perovskite SrTiO3:Ba (3 Ba_Sr per 4 f.u.) (lowest arrangement found, (001) film at -3% biaxial strain, space group P4mm, pseudocubic axes a ≤ b) was studied in LDA (remark: the same calculation in r2SCAN+rVV10 missed its lab check; for one orientation of the dopants; the cell is polar, so this may be a frozen ferroelectric's response; r2SCAN+rVV10 missed a lab check of how strain shifts anatase's soft mode; omits the quantum motion that keeps real SrTiO3 non-polar), where its soft phonon frequency for polarization along a equals 183 cm^-1, its soft-mode frequency ωs in the b direction equals 183 cm^-1, its soft phonon frequency for polarization along c equals 174 cm^-1, its fractional soft-mode contribution to ε_ion along a equals 0.20, its soft-mode fraction of the ionic dielectric constant along b equals 0.20 and its relative weight of the soft mode in the phonon part of the permittivity (E ∥ c) equals 0.40.
Within PBEsol, TiO2 (rutile) ((110) film at -2% biaxial strain, space group Imma, the ideal rutile cell's axes a ≤ b) (remark: the same calculation in r2SCAN+rVV10 missed its lab check; r2SCAN+rVV10 missed a lab check of how strain shifts anatase's soft mode; undoped rutile TiO2 comes out much too soft) is found to have a soft phonon frequency for polarization along a of 110 cm^-1, a soft-mode frequency ωs in the b direction of 110 cm^-1, a soft phonon frequency for polarization along c of 101 cm^-1, a fractional soft-mode contribution to ε_ion along a of 0.24, a soft-mode fraction of the ionic dielectric constant along b of 0.24 and a relative weight of the soft mode in the phonon part of the permittivity (E ∥ c) of 0.44.
Within LDA, perovskite GdAlO3 (stress-free, space group Pnma, pseudocubic axes a ≤ b ≤ c) (remark: the same calculation in r2SCAN+rVV10 missed its lab check) is found to have a soft phonon frequency for polarization along a of 218 cm^-1, a soft-mode frequency ωs in the b direction of 220 cm^-1, a soft phonon frequency for polarization along c of 220 cm^-1, a fractional soft-mode contribution to ε_ion along a of 0.62, a soft-mode fraction of the ionic dielectric constant along b of 0.31 and a relative weight of the soft mode in the phonon part of the permittivity (E ∥ c) of 0.31.
Within LDA, rock-salt MgO with 1 Be for Mg in 16 formula units ((111) film at +1% biaxial strain, space group Cm, pseudocubic axes a ≤ b ≤ c) (remark: the same calculation in r2SCAN+rVV10 missed its lab check; r2SCAN+rVV10 missed a lab check of how strain shifts anatase's soft mode) is found to have a soft phonon frequency for polarization along a of 380 cm^-1, a soft-mode frequency ωs in the b direction of 380 cm^-1, a soft phonon frequency for polarization along c of 380 cm^-1, a fractional soft-mode contribution to ε_ion along a of 0.16, a soft-mode fraction of the ionic dielectric constant along b of 0.17 and a relative weight of the soft mode in the phonon part of the permittivity (E ∥ c) of 0.17.